Simulation summary

PBEsol gives VRe8 [I4/mmm] an average DOS within approximately ±0.2 eV of the Fermi level of 0.971 states/eV per atom.